## La₃GaSi(010) surface (P2₁/m, no. 11), slab thickness = 7.3 Å
HSE06 results
remark: doubtful: it includes the strain energy of another functional's geometry
surface energy σ: 1.0 J/m2

## Ta₂NbAl₂(100) surface (P4/mbm, no. 127), slab thickness = 13.9 Å
HSE06 results
remark: doubtful: it includes the strain energy of another functional's geometry
surface energy σ: 2.9 J/m2

## Rh2Ni3 (Immm), (001) surface, 6.4 Å film
PET-OMat-S (machine-learned potential) results
surface energy σ: 2.1 J/m2

## Y2AsSb (P63/mmc), (11-20) surface, 8.3 Å film
PET-MAD-S 1.6 (machine-learned potential) results
surface energy σ: 1.1 J/m2

## BeHgZn3Te5 (Imm2), (100) surface, 6.4 Å film
N12 results
remark: doubtful: it includes the strain energy of another functional's geometry
surface energy σ: 0.2 J/m2

## Pd2Ag5 (C2/c), (001) surface, 11.0 Å film
EAM (force field) results
surface energy σ: 1.3 J/m2

## SrRhGa (P4/nmm), (100) surface, 13.1 Å film
r²SCAN+SOC results
remark: doubtful: it includes the strain energy of another functional's geometry
surface energy σ: 1.0 J/m2

## Co₄Ni₃(0001) surface (P6₃/m, no. 176), slab thickness = 9.9 Å
MEAM (force field) results
surface energy σ: 1.7 J/m2

## YScSb₂(010) surface (Pmmn, no. 59), slab thickness = 12.0 Å
r²SCAN+rVV10 results
surface energy σ: 0.7 J/m2

## Ta5Ru6Pt (Immm), (010) surface, 10.2 Å film
MACE-MPA-0 (machine-learned potential) results
surface energy σ: 2.3 J/m2

## TaMo3 (P4/nmm), (101) surface, 9.2 Å film
r2SCAN results
surface energy σ: 3.6 J/m2

## NpSb₂(110) surface (Cmce, no. 64), slab thickness = 8.6 Å
SOGGA results
remark: doubtful: it includes the strain energy of another functional's geometry
surface energy σ: 0.9 J/m2

## BaIrGa₂(10-10) surface (R-3m, no. 166), slab thickness = 12.3 Å
LDA results
remark: doubtful: it includes the strain energy of another functional's geometry
surface energy σ: 1.4 J/m2

## TiTaC (P3m1), (11-20) surface, 4.6 Å film
PET-OMat-S (machine-learned potential) results
surface energy σ: 2.8 J/m2

## zinc-blende BeO(110) surface, slab thickness = 10.8 Å
PBEsol results
surface energy σ: 1.6 J/m2

## Cu₂AsSe₂S(010) surface (Cmc2₁, no. 36), slab thickness = 3.7 Å
LDA results
remark: doubtful: it includes the strain energy of another functional's geometry
surface energy σ: 0.4 J/m2

## Sc₄Ru₃Ga(10-10) surface (R-3m, no. 166), slab thickness = 5.2 Å
r²SCAN+SOC results
remark: doubtful: it includes the strain energy of another functional's geometry
surface energy σ: 2.0 J/m2

## Au₈CuIn₂(001) surface (Immm, no. 71), slab thickness = 17.7 Å
PBEsol results
surface energy σ: 1.0 J/m2

## LaNb₂O₆(110) surface (C2/m, no. 12), slab thickness = 11.0 Å
SevenNet-0 (machine-learned potential) results
surface energy σ: 0.5 J/m2

## Sc₂Ge(101) surface (P4/nmm, no. 129), slab thickness = 10.6 Å
r²SCAN+rVV10 results
surface energy σ: 1.8 J/m2

## CaAu2GaAl (I-4m2), (100) surface, 8.3 Å film
SevenNet-0 (machine-learned potential) results
surface energy σ: 0.6 J/m2

## CuSbS₂(110) surface (C2/c, no. 15), slab thickness = 4.9 Å
PBEsol results
remark: doubtful: the cells may differ in a second way, such as a distortion that only some of them made, so their differences needn't come from the stated change
surface energy σ: 0.1 J/m2

## Pb₆STe₅(10-10) surface (P-3m1, no. 164), slab thickness = 3.9 Å
vdW-DF-cx results
remark: doubtful: it includes the strain energy of another functional's geometry
surface energy σ: 0.6 J/m2

## RbMnVBr₆(11-20) surface (P312, no. 149), slab thickness = 10.0 Å
vdW-DF-cx results
remark: doubtful: it includes the strain energy of another functional's geometry
surface energy σ: 0.3 J/m2